Calculated properties

Formula  Symmetry  Case  Method  Remark  Result
amorphous Ta2O5 with 4.7 OH per nm²  -  reaction O-[C5H13O2Si]* + Hf(NMe2)4 → O-Hf(NMe2)3* + [C5H13O2Si]NMe2 (Hf(NMe2)4 = tetrakis(dimethylamido)hafnium) at a full inhibitor layer of trimethoxy(propyl)silane (bound by Si(nPr)(OMe)3 + H* → SiC5H13O2* + CH4O; 1.6 per nm²), less one molecule per cell,, 1.27 nm² cell  rev-vdW-DF2//r²SCAN+rVV10  not checked against measurements; from a constrained structure, not a true saddle; one patch of a glass that a learned potential made; other bonds change too; the slab has a lower form  apparent activation energy relative to the separated reactants 0.72 eV
gas-phase dissociation AgCp⁻ → Ag + Cp⁻  -  -  ωB97M-V//ωB97X-D3(BJ)  not checked against measurements  0 K dissociation energy 1.00 eV
zinc oxide  -  H–N defect pair (H_i–N_O), charge 0, Cs symmetry, local vibrational mode: the 3rd highest of 3, a bend or wag of H across its bond to N  HSE06 at r²SCAN's lattice  -  harmonic vibrational frequency 786 cm⁻¹
HCl(ads) on CO-precovered Ir(111) with a CO areal density of 5.8 × 10^14 cm⁻²  -  1.03 nm² cell  RPBE//rev-vdW-DF2  the same calculation in rev-vdW-DF2 missed its lab check on clean surfaces; it binds differently on the clean surface  change in adsorbate binding energy from the clean surface (positive = weakened, negative = strengthened) -0.02 eV
surface reaction CH3C(CH3)OH_ads → CH3C(CH2)OH_ads + H_ads on single-crystal Rh(111)  -  -  harmonic transition-state theory on RPBE//rev-vdW-DF2  -  lg(k_fwd/s⁻¹) at 200 °C 7.2; lg(k_fwd/s⁻¹) at 300 °C 8.2; lg(k_fwd/s⁻¹) at 400 °C 8.9; log10 of the reverse rate coefficient in s⁻¹ per surface site at 300 °C, for unit coverages of the reacting species 6.7
SiH/PtSi(011), Si-terminated, axes b < a < c  -  -  rev-vdW-DF2  -  nearest-neighbor distance from adsorbate Si to surface Si 2.39 Å; shortest Si–Pt bond length between adsorbate and surface 2.42 Å; adsorbate Si–H bond length 1.50 Å
amorphous In-Ga-Zn oxide (In:Ga:Zn = 3:1:1)  -  In atom (bonded to 6 O; 3.06 Å from the defect) at an O vacancy holding one H (charge -1; as H on metal; the missing O was bonded to 3 In; nearest metals In at 1.8 Å, In at 2.0 Å, In at 2.5 Å, Zn at 2.6 Å and In at 3.6 Å)  DFT (r2SCAN)  such values missed their lab check, which had only other elements; a learned potential made the glass; metals trap two of the electrons, and in HSE06 such forms are almost never as stable as charge +1  quadrupole coupling constant C_Q of ¹¹⁵In 80 MHz; electric-field-gradient (EFG) asymmetry η 0.29
phosphosilicate glass with one P to eight Si (modelled as Si32P4O74)  -  reaction P=O + NH3 → P(NH2)-OH of one molecule with one P=O bond, at the bond with the lowest transition state found  r²SCAN on r²SCAN+rVV10 geometries  barely checked against measurements; the glass is a bond-switching model; probably about 0.2 eV too low, to judge by coupled cluster on molecules; includes the molecule's move from another atom, where it may react more easily  E_a (from the molecule's lowest state next to the bond) 1.63 eV
Pca2_1 Hf0.5Zr0.5O2 (101) slab in vacuum (12 cation layers)  -  polar axis c, Hf and Zr in alternate planes, bare  r²SCAN on r²SCAN+rVV10 geometries  not checked against measurements  energy of the parent bulk crystal relative to the bulk monoclinic (P21/c) phase 54.6 meV per cation
amorphous gallium zinc oxide with an atomic Ga:Zn ratio of 2:1  -  metal with a share of the trapped electrons at an O vacancy holding one H (charge -1; with two electrons trapped on metals)  LAK ΔSCF on r²SCAN geometries  not checked against measurements; a learned potential made the glass; some sites include a lasting rearrangement of the glass; most sites are probably less stable than at charge +1  1σ width of the Ga 2p core-level shift (CLS) distribution for the 11 sites where that species is Ga 0.17 eV
gas-phase reaction cyclo[CH(SiI3)CHCHCHCH] → cyclo[CHCHCHCHCHI] + SiI2  -  -  transition-state theory on ωB97M(2)//PBE0-D3(BJ) with Lindemann falloff  the same calculation in ωB97M-V missed its lab check on main-group rates; the saddle lies below the separated products  log10(k_uni/s⁻¹) at 300 °C, 100 Pa N2 buffer gas -11.1
atomic B adlayer on Ni(111)  -  0.85 nm² cell  optB88-vdW//rev-vdW-DF2  not checked against measurements; the surface itself rearranges  average formation energy per adsorbate at a coverage of 7.1 nm⁻², relative to gas-phase BH3 and H2 -1.22 eV
reaction 3 Rh(CH2CHCH2)(CO)2(g) + 4/3 Si3H8(g) → Rh3Si4(s) + 3 CH3CHCH2(g) + 6 CO(g) + 23/6 H2(g)  -  -  r²SCAN+rVV10//rev-vdW-DF2  this method missed its lab check, putting depositions too far uphill  reaction energy from total electronic energies -4.05 eV; ΔG_rxn (200 °C, each gas at 1 bar) -9.16 eV; ΔG_rxn (300 °C, each gas at 1 bar) -10.16 eV; ΔG_rxn (400 °C, each gas at 1 bar) -11.16 eV
the gas-phase reaction PH2(vinyl) → PH3 + C2H2  -  -  transition-state theory on CCSD(T)//PBE0-D3(BJ)  not checked against measurements  log10 k∞ (s⁻¹) at 200 °C -23.0; log10 k∞ (s⁻¹) at 300 °C -16.7; log10 k∞ (s⁻¹) at 400 °C -12.2
wurtzite GaN  P63mc  F on N's site next to a vacancy of Ga, charge +1, spin 1, about Cs symmetry, nucleus: Ga with 4 N at 1.88 to 1.99 Å, 3.29 Å from the atom with the most spin, mean of 2 alike  DD-PBE0 on HSE06 geometries  the ground state is unsure; the isotropic part lacks core polarization  A_iso(⁶⁹Ga) -12.2 MHz; dipolar hyperfine coupling T(⁶⁹Ga) (A∥ = A_iso + 2T) 0.37 MHz
AlH(Me-amd) adsorbed on Al/Sc-terminated Al3Sc(111)  -  Me-amd: N,N'-dimethylacetamidinate  RPBE//rev-vdW-DF2  the same calculation in rev-vdW-DF2 missed its lab check  formation energy referenced to solid Al and gas-phase CH4, NH3 and H2 4.01 eV
adsorption layer of SiH3 on the (210) facet of HfSi (silicon termination, cell edges b < c < a)  -  1.07 nm² cell  rev-vdW-DF2  not checked against measurements  average formation energy per adsorbate at a coverage of 0.9 nm⁻², relative to gas-phase SiH4 and H2 -1.01 eV; average formation energy per adsorbate at a coverage of 1.9 nm⁻², relative to gas-phase SiH4 and H2 -0.97 eV; average formation energy per adsorbate at a coverage of 2.8 nm⁻², relative to gas-phase SiH4 and H2 -0.99 eV; average formation energy per adsorbate at a coverage of 3.7 nm⁻², relative to gas-phase SiH4 and H2 -1.01 eV; average formation energy per adsorbate at a coverage of 4.7 nm⁻², relative to gas-phase SiH4 and H2 -0.89 eV; average formation energy per adsorbate at a coverage of 5.6 nm⁻², relative to gas-phase SiH4 and H2 -0.84 eV
non-crystalline In–Ga–Zn oxide with [In]:[Ga]:[Zn] = 10:1:1  -  O atom (bonded to 3 In; to 3 In and 1 Zn without the defect; 3.00 Å from the defect) at an O vacancy (charge 0; the missing O was bonded to 3 In; nearest metals In at 1.3 Å, In at 1.9 Å, In at 2.5 Å, In at 3.6 Å and In at 3.6 Å)  LAK on r²SCAN geometries  such values missed their lab check; a learned potential made the glass; includes a lasting rearrangement of the glass  ¹⁷O quadrupole coupling constant (C_Q) 4.29 MHz
tetragonal zirconia  -  substitutional Ca on the Zr site (Ca_Zr)  DFT (r2SCAN)  -  Q_Bader(Ca), q = 0 1.59 e; Q_Bader(Ca), q = -2 1.58 e
gas-phase dissociation GeCl(NMe2) → GeCl + NMe2  -  -  PBE0-D3(BJ)//ωB97X-D3(BJ)  not checked against measurements  bond dissociation energy (BDE) at 0 K 3.22 eV
isolated system of one neutral niobium atom and one neutral iodine atom  -  lowest electronic state found, relative to the separate atoms  scalar-relativistic PBE0  not checked against measurements  interaction energy ΔE_int at 2.4 Å -2.947 eV
bare cobalt(0001)  -  reaction WCl5 → WCl4* + Cl*, 0.84 nm² cell, gas at 10 Pa  transition-state theory on optB88-vdW//r²SCAN+rVV10  r2SCAN+rVV10 missed its lab check on sticking probabilities; its electronic state is in doubt  Arrhenius activation energy E_a with the adsorbed state as initial state, T = 250 °C 0.11 eV; log10 of the rate constant from the adsorbed state in s⁻¹ at 250 °C 11.3; decadic logarithm of the reverse reaction rate constant, k in s⁻¹, at 250 °C 6.8; log10 of the gross forward rate per site in s⁻¹ at 250 °C, not corrected for the reverse reaction 4.1
SiOCH model surface of methylated a-SiO2 (2.8 Si-CH3/nm², 1.4 OH/nm²)  -  reaction OH* + BuPO3H2 → O2P(OH)Bu* + H2O (BuPO3H2 = butylphosphonic acid), 1.45 nm² cell, gas at 10 Pa  transition-state theory on optB88-vdW//r²SCAN+rVV10  not checked against measurements; one patch of a glass that a learned potential made; the slab may have a lower form  E_a,des of the gaseous product at 250 °C (Arrhenius) 0.41 eV; log10[k_des(product) (s⁻¹)] at 250 °C 11.2
Mo3Al  Pm-3n  interstitial Cl, most stable site, Cl next to 3 Mo and 2 Al, Cl taken from HCl with release of H2  PBEsol on rescaled r²SCAN geometries  not checked against measurements  solution energy without ZPE correction 6.93 eV; ΔE_sol (with r2SCAN ZPE correction) 6.95 eV